Computed values

r²SCAN+rVV10 gives calcium gold bismuth antimonide (Ca2Au2BiSb) [Pm] a states at the Fermi level of 0.036 per eV per atom.